Simulation summary

crystal & space group & system & theory & remark & result \\
\hline
β-Si3N4 & P63/m & P on Si's site next to P on Si's site, charge -1, spin 1/2, about C1 symmetry, nucleus: N with 2 Si at 1.64 Å, 2.45 Å from the atom with the most spin & r²SCAN on HSE06 geometries & this charge is never the stable one; in a test radical the isotropic part was over 25% off the all-electron value & a$_{iso}$(¹⁴N) 38.2 MHz; nitrogen-14 anisotropic hyperfine parameter (A∥ − a)/2 4.71 MHz \\
orthorhombic Si$_2$N$_2$O (disilicon dinitride oxide) & Cmc2$_1$, #36 & hydrogen in an interstitial position neighboring hydrogen in an interstitial position ($\mathrm{H_{i}}$–$\mathrm{H_{i}}$), charge +1, spin 1/2, about C1 symmetry, nucleus: N with 1 H at 1.06 Å and 3 Si at 1.82 to 1.84 Å, 2.55 Å from the atom with the most spin & r²SCAN on HSE06 geometries & this charge is never the stable one; in a test radical the isotropic part was over 25% off the all-electron value & a$_{iso}$(¹⁴N) 12.8 MHz; nitrogen-14 anisotropic hyperfine parameter (A∥ − a)/2 3.70 MHz \\
wurtzite gallium nitride & P6$_3$mc, #186 & aluminum-for-gallium substitution neighboring a gallium vacancy defect (AlGa–VGa), charge 0, spin 3/2, about Cs symmetry, nucleus: N with 3 Ga at 1.92 to 1.93 Å, with the most spin, mean of 2 alike & DD-PBE0 on HSE06 geometries & - & a$_{iso}$(¹⁴N) 11.4 MHz; nitrogen-14 anisotropic hyperfine parameter (A∥ − a)/2 10.7 MHz; ¹⁴N nuclear quadrupole coupling constant 3.09 MHz; spin density integrated over the atom's Voronoi cell 0.690 electrons \\
zinc-blende boron nitride & - & nitrogen vacancy defect (VN), charge 0, spin 1/2, about D2d symmetry, nucleus: N with 4 B at 1.56 to 1.60 Å, 1.6 Å from the atom with the most spin, mean of 4 alike & hybrid DFT (HSE06) & - & a$_{iso}$(¹⁴N) -1.59 MHz; nitrogen-14 anisotropic hyperfine parameter (A∥ − a)/2 0.30 MHz; ¹⁴N nuclear quadrupole coupling constant 0.50 MHz; η$_Q$ 0.41; spin density integrated over the atom's Voronoi cell -0.001 electrons \\
wurtzite aluminum nitride & - & chlorine-for-nitrogen substitution (ClN), charge -1, spin 1/2, about Cs symmetry, nucleus: N with 4 Al at 1.88 to 1.99 Å, 1.99 Å from the atom with the most spin, mean of 2 alike & r²SCAN on HSE06 geometries & in a test radical the isotropic part was over 25% off the all-electron value & a$_{iso}$(¹⁴N) 15.5 MHz; nitrogen-14 anisotropic hyperfine parameter (A∥ − a)/2 1.15 MHz \\